Computed values

We ran DFT-LDA on GeSiO4 (space group Cmmm) (+2% biaxial strain in the (001) plane) and found that its volume is 8.8 A^3/atom.